We ran LDA on PI3 (R-3) (-0.5% uniaxial strain along [1-100]) (remark: doubtful: this method may have relaxed the cell to another structure than the given one) and found that its ΔE vs. the undeformed cell is 0.115 meV/atom and its uniaxial tensile stress (negative in compression) is -0.227 GPa.